First-principles data

orthorhombic SiO$_4$S [Pnma], gap: G0W0 / the Bethe-Salpeter equation (on r2SCAN's bands) / binding energy of the lowest singlet exciton by the Bethe-Salpeter equation 2.576 eV / height of the first bright exciton above the lowest singlet 80 meV / separation of the lowest singlet from the first that isn't dark 80 meV / total oscillator strength of the first bright exciton 1.70 per nm³ / best-polarised oscillator strength of the first bright exciton 5.1 per nm³ / height of the lowest singlet exciton above the lowest triplet 1267.2 meV
orthorhombic GeSe$_2$ (germanium(IV) selenide) [Fdd2] / the Bethe-Salpeter equation (on r2SCAN's bands) / binding energy of the lowest singlet exciton by the Bethe-Salpeter equation 0.335 eV / height of the lowest singlet exciton above the lowest triplet 135.8 meV / best-polarised oscillator strength of the first bright exciton 0.5 per nm³ / total oscillator strength of the first bright exciton 0.18 per nm³ / separation of the lowest singlet from the first that isn't dark 0.000 meV / height of the first bright exciton above the lowest singlet 211 meV
tetragonal AcKS$_2$ [I4$_1$/amd] / the Bethe-Salpeter equation (on r2SCAN's bands) / binding energy of the lowest singlet exciton by the Bethe-Salpeter equation 0.306 eV / best-polarised oscillator strength of the first bright exciton 0.8 per nm³ / total oscillator strength of the first bright exciton 0.53 per nm³ / separation of the lowest singlet from the first that isn't dark 90 meV / height of the first bright exciton above the lowest singlet 90 meV
rhombohedral BSO$_4$F [R3], gap: G0W0 / the Bethe-Salpeter equation (on r2SCAN's bands) / binding energy of the lowest singlet exciton by the Bethe-Salpeter equation 2.534 eV / height of the first bright exciton above the lowest singlet 0.000 meV / separation of the lowest singlet from the first that isn't dark 0.000 meV / total oscillator strength of the first bright exciton 0.64 per nm³ / best-polarised oscillator strength of the first bright exciton 1.0 per nm³ / height of the lowest singlet exciton above the lowest triplet 714.9 meV
triclinic BaPdSc$_4$O$_{12}$H$_8$ [P-1] / the Bethe-Salpeter equation (on r2SCAN's bands) / binding energy of the lowest singlet exciton by the Bethe-Salpeter equation 2.223 eV / height of the lowest singlet exciton above the lowest triplet 466.2 meV / separation of the lowest singlet from the first that isn't dark 1959 meV / height of the first bright exciton above the lowest singlet 2054 meV
monoclinic SbB$_3$O$_6$ [C2], gap: G0W0 / the Bethe-Salpeter equation (on r2SCAN's bands) / binding energy of the lowest singlet exciton by the Bethe-Salpeter equation 1.079 eV / height of the first bright exciton above the lowest singlet 0.000 meV / separation of the lowest singlet from the first that isn't dark 0.000 meV / total oscillator strength of the first bright exciton 2.61 per nm³ / best-polarised oscillator strength of the first bright exciton 7.8 per nm³ / height of the lowest singlet exciton above the lowest triplet 1203.9 meV
monoclinic V$_2$PdK$_2$O$_7$ [C2/c] / the Bethe-Salpeter equation (on r2SCAN's bands) / binding energy of the lowest singlet exciton by the Bethe-Salpeter equation 1.494 eV / height of the first bright exciton above the lowest singlet 953 meV / separation of the lowest singlet from the first that isn't dark 708 meV / total oscillator strength of the first bright exciton 0.34 per nm³ / best-polarised oscillator strength of the first bright exciton 1.0 per nm³ / height of the lowest singlet exciton above the lowest triplet 418.5 meV
Rb7Na3Er4(IO3)F21 [R3], gap: G0W0 / the Bethe-Salpeter equation (on r2SCAN's bands) / binding energy of the lowest singlet exciton by the Bethe-Salpeter equation 2.398 eV / separation of the lowest singlet from the first that isn't dark 0.000 meV / height of the lowest singlet exciton above the lowest triplet 838.4 meV